Calculations on the 11 O atoms (those within 4 Å of the defect) at interstitial H (charge -1; as H on metal; nearest metals Ga at 1.6 Å, Zn at 2.5 Å, Zn at 2.8 Å, Ga at 3.1 Å and Ga at 3.2 Å) in amorphous InGaZnO4 (cooled at 270 K/ps) with DFT (r2SCAN) (remark: not checked against measurements; a learned potential made the glass; usually not the lowest form at this charge; without the cell's charged background, about 0.2 eV higher per unit of positive charge) yield a mean initial-state O 1s core-level shift (CLS) in binding energy vs. the same atoms without the defect of -0.15 eV.